DFT results

Crystal & Space group & Case & Theory & Surface energy per unit area [J/m²] \\
\hline
TeO$_{2}$ (tellurium(IV) oxide) & P3$_{2}$21 & (01$\bar{1}$1) slab & r2SCAN meta-GGA & 0.54 \\